Computed values

formula  case  method  remark  length of the shortest silicon–oxygen bond [angstrom]  Si-O bond length (max) [angstrom]  d(Si–O_ads) [angstrom]
dried a-SiO2 with strained, exposed Si atoms and 1.4 free OH groups per nm²  surface Si atom (bonded to 4 O, and to O of the adsorbate; 1.5 Å below the adsorbate-free surface's top heavy atom) beside intact adsorbed tBuCOOH, coverage 0.69 per nm²  r²SCAN+rVV10  one small patch, and a learned potential made the glass; the surface is metastable, as it has a lower form; at best metastable, as a reacted form is lower  1.70  1.81  1.78